| compound | space group | system | theory | lowest optical phonon at the zone centre (negative if imaginary) [cm⁻¹] |
|---|---|---|---|---|
| nickel copper phosphide (NiCuP2) | P-3m1, No. 164 | - | GAM | 33.56 |
| LaIrZn intermetallic | P-6m2, No. 187 | uniaxially strained by +2.4% along [1-100] | PET-MAD-S 1.6 (machine-learned potential) | 57.24 |